Computed values

Ca-substituted polar orthorhombic Hf0.5Zr0.5O2 with Ca on 3.12% of cation sites and 1.56% of the O sites vacant to compensate it, Zr16Hf15CaO63 SQS (one configuration), (001) film, in-plane strain 0% biaxial, single domain, long axis labelled 1, polarization axis labelled 3 with its sense taken from the fluorite parent
functional: DFT (r2SCAN)
remark: not checked against measurements
elastic constant C11: 357 GPa
elastic constant C22: 387 GPa
elastic constant C33: 387 GPa
elastic constant C23: 128 GPa
elastic constant C13: 109 GPa
elastic constant C12: 140 GPa

Ga vacancy near the interface of amorphous Al2O3 on amorphous InGaZnO4, depth in a-InGaZnO4 = 0.4 Å, relative to interface 1
functional: TASK
remark: one site in one model; a metastable level in HSE06; the glass itself may hold the carrier; includes a wider rearrangement of the stack; the same calculation in HSE06 missed its lab check
E_t − E_v (+1/0), a-InGaZnO4: 1.89 eV
E_t − E_v (0/-1), a-InGaZnO4: 0.85 eV
E_t − E_v (-1/-2), a-InGaZnO4: 0.88 eV

gas-phase reaction SiH3(NEt2) + HF → SiH2F(NEt2) + H2
functional: transition-state theory on CCSD(T)//PBE0-D3(BJ)
remark: not checked against measurements; the barrier from the reactants' complex may be much higher
decadic logarithm of the rate per molecule (s⁻¹) at T = 200 °C with 100 Pa of the co-reactant: -9.7
decadic logarithm of the rate per molecule (s⁻¹) at T = 300 °C with 100 Pa of the co-reactant: -7.6
decadic logarithm of the rate per molecule (s⁻¹) at T = 400 °C with 100 Pa of the co-reactant: -6.1

clean Co(0001) surface, surface Co atom (bonded to 9 Co, and to Mo of the adsorbate; 0.2 Å below the adsorbate-free surface's top heavy atom) beside the adsorbed product of the step MoF6 → MoF5* + F*, at a coverage of 1.19/nm²
functional: RPBE ΔSCF on r2SCAN+rVV10 geometries
remark: its lab check passed, but had no case like this; the product may have lower forms; about the mean of a spin-split line
ΔBE(Co 2p3/2) vs. the substrate peak: -0.12 eV

elementary step hfac* + H2O* → H(hfac)* + OH* over Ru(0001), Hhfac: hexafluoroacetylacetone (enol), hfac: hexafluoroacetylacetonate
functional: RPBE//rev-vdW-DF2
remark: not checked against measurements
surface reaction energy ΔE, each adsorbate in its own cell: 0.09 eV

H adatom on clean m-ZrO2(-111), surface coverage 0.75 /nm²
functional: r2SCAN+rVV10
remark: a self-trapped state could be lower; the gap nearly closes, so it's sensitive to the cell and method
net atoms-in-molecules (Bader) charge on the adsorbate: 0.58 e
E_vac(after adsorption) − E_vac(before adsorption): -0.41 eV
absolute Hirshfeld spin moment of the adsorbate: 0.00 μ_B

N segregant at the coincidence interface between Rh(111) and β-Si3N4(0001), one impurity atom per 1.56 nm², near-coincidence match of 25:3 surface cells, in-plane rotation 30°, misfit accommodated by straining Si3N4 2% and 2%
functional: DFT (PBEsol)
remark: the same calculation in r2SCAN missed its lab check; an idealized interface, with no sites tried inside the Si3N4
free-surface minus interface segregation energy per solute atom (Rice-Wang, negative = embrittling), with the solute on the Rh fracture surface: -1.17 eV

the reaction W(OH)* → W* + OH* on Si-terminated tetragonal WSi2(112)
functional: optB88-vdW//rev-vdW-DF2
remark: the same calculation in rev-vdW-DF2 missed its lab check
activation energy from the adsorbed reactant: 1.73 eV

breakdown of Mo(C6H6)2* into Mo(C6H6)* and C6H6* on an Mo(110) surface carrying a preadsorbed H layer of 11.4 atoms per nm², in-plane cell area 1.75 nm²
functional: optB88-vdW//rev-vdW-DF2
remark: the same calculation in rev-vdW-DF2 missed its lab check on clean surfaces' barriers; DFT didn't follow the whole path
activation energy from the adsorbed reactant: 1.08 eV

alpha-Al2O3, N incorporated on the O sublattice next to C incorporated on the O sublattice (NO–CO), charge +1, spin 1, about C1 symmetry, nucleus: C with 1 N at 1.37 Å and 3 Al at 2.02 to 2.14 Å, part of the defect and with the most spin
functional: PBEsol on HSE06 geometries
remark: the ground state is unsure
isotropic ¹³C hyperfine coupling constant: 22.0 MHz
¹³C anisotropic hyperfine parameter b (A∥ = a + 2b): -25.1 MHz
∫(ρ↑ − ρ↓) dV over the atom's Voronoi cell: 0.969 electrons

Fe–Hg pair (neutral atoms, isolated), lowest-energy state found, μ > 0 for Hg(δ+) polarity
functional: scalar-relativistic r2SCAN
electric dipole moment μ(r = 2.4 Å): 0.46 D
electric dipole moment μ(r = 2.6 Å): 1.10 D

Os–Bi pair (neutral atoms, isolated), lowest-lying state found, central collision (b = 0), energy in the centre-of-mass frame
functional: scalar-relativistic ωB97M-V
remark: not checked against measurements
minimum approach distance at an energy of 300 eV: 1.051 Å
minimum approach distance at an energy of 1000 eV: 0.797 Å
minimum approach distance at an energy of 3000 eV: 0.599 Å